[r2SCAN meta-GGA] Sc4PtSb4 (No. 215): mean specific surface energy of the Wulff polyhedron = 0.65 J/m^2, proportion of the equilibrium particle surface occupied by the dominant facet type = 100 %, flatness of the Wulff polyhedron = 1, Wulff shape elongation = 1, Wulff shape sphericity Ψ = 0.81, formation energy E_f of 5 nm NPs = -0.927 eV atom⁻¹